Simulation summary

formula; space group; case; method; remark; formation enthalpy [eV]
Al4AsP2Sb; P-42m, no. 111; neutral missing As atom, relative to the pure elements, supercell of 32 atoms; LAK; doubtful: it includes the strain energy of another functional's geometry; 3.79
AlAsInSb; R3m, no. 160; neutral H at an interstitial site, relative to the pure elements, supercell of 28 atoms; PET-MAD-S 1.6 (machine-learned potential); -; 0.56
Ge3SSeTe; P3m1, no. 156; neutral missing S atom, relative to the pure elements, supercell of 24 atoms; DFT-r2SCAN; doubtful: it includes the strain energy of another functional's geometry; 2.27
Cr2Te3; R-3; neutral Cr vacancy (7-fold site), 30-atom cell, Te-rich; DFT (LDA); -; -0.13
ordered Sc0.5Ga0.5N; Imma, no. 74; neutral missing N atom (next to 3 Ga and 3 Sc), relative to the pure elements, supercell of 32 atoms; SevenNet-l3i5 (machine-learned potential); -; 2.19
ordered Mg0.5Zn0.5O; Cm, no. 8; neutral missing O atom (site 5 of 6), relative to the pure elements, supercell of 24 atoms; DFT-PBEsol; -; 4.37
In6AlPAs6; P1; neutral In vacancy (site 5 of 6), 28-atom cell, from the pure elements; DFT-r2SCAN; -; 4.02
ordered W0.25Mo0.75Te2; Pmm2, no. 25; neutral missing Mo atom (site 1 of 3), relative to the pure elements, supercell of 24 atoms; DFT (LDA); doubtful: it includes the strain energy of another functional's geometry; 3.29
cadmium metastannate; C2/m, no. 12; neutral antisite Sn on the Cd sublattice, relative to the pure elements, supercell of 30 atoms; DFT-PBE; -; -0.09
Mg3O7Zn4; R3m, no. 160; neutral antisite Mg on the Zn sublattice (site 4 of 4), relative to the pure elements, supercell of 42 atoms; DFT-PBEsol; doubtful: it includes the strain energy of another functional's geometry; -2.37
CuPt-ordered InP0.5As0.5; -; neutral native P interstitial, relative to the pure elements, supercell of 28 atoms; PBE+D3; doubtful: it includes the strain energy of another functional's geometry; 2.98
CNNb2; P-3m1, no. 164; neutral B at an interstitial site, relative to the pure elements, supercell of 48 atoms; DFT-PBE; doubtful: it includes the strain energy of another functional's geometry; 2.94
S2Se2TiZr; P-3m1, no. 164; neutral missing Zr atom, relative to the pure elements, supercell of 24 atoms; MACE-MPA-0 (machine-learned potential); doubtful: it includes the strain energy of another functional's geometry; 6.77
CaF2-type cobalt disilicide; -; neutral N at an interstitial site, silicon-rich, 24 atoms/cell; DFT-PBEsol; doubtful: it includes the strain energy of another functional's geometry; 1.11
ordered Ge0.8Si0.2; C2/m, no. 12; neutral missing Ge atom (site 2 of 4), silicon-rich, 30 atoms/cell; DFT-PBE; doubtful; 2.16
rutile tin(IV) oxide; P4_2/mnm, no. 136; neutral Li at an interstitial site, tin-rich, 24 atoms/cell; DFT (LDA); doubtful: it includes the strain energy of another functional's geometry; -1.61
Mg4S2SeTe; P3m1, no. 156; neutral antisite Te on the Se sublattice, relative to the pure elements, supercell of 32 atoms; DFT-r2SCAN; doubtful: it includes the strain energy of another functional's geometry; 1.00
NbW2GeSi5; Cm; neutral Si vacancy (site 5 of 5), 27-atom cell, from the pure elements; rev-vdW-DF2; -; 2.76
ordered Sn0.2Si0.8C; I-4m2, no. 119; neutral missing Sn atom, relative to the pure elements, supercell of 50 atoms; DFT-PBE; -; 3.26
Li2IrIn; F-43m; neutral In-on-Li antisite (next to 4 Ir and 4 Li), 32-atom cell, from the pure elements; DFT-PBEsol; -; -0.55
ordered Cd0.5Mg0.5S; P3m1, no. 156; neutral missing S atom (next to 3 Cd and 1 Mg), relative to the pure elements, supercell of 36 atoms; PET-OMat-S (machine-learned potential); -; 2.63
HfS3TeZr; -; neutral antisite S on the Te sublattice in a sheet, relative to the pure elements, supercell of 36 atoms; r²SCAN+SOC; doubtful: it includes the strain energy of another functional's geometry; -1.24
NbSi4Y; Amm2, no. 38; neutral missing Nb atom, relative to the pure elements, supercell of 30 atoms; DFT-PBEsol; -; 2.81
Mo3S7SeW; P3m1, no. 156; neutral antisite Mo on the W sublattice, relative to the pure elements, supercell of 48 atoms; PBE+D3(BJ); -; -0.19